LDA run on AlAu2, (110)-cut slab, roughly 9 Å in thickness, outermost Al sites occupied by Zn (remark: doubtful) finished: mean density of states in a window of roughly ±0.2 eV centred on E_F = 0.304 states/eV per atom
vdW-DF-C09 run on BeTa2 in I4/mcm, (101) surface, 9.4 Å film finished: mean density of states in a window of roughly ±0.2 eV centred on E_F = 0.792 states/eV per atom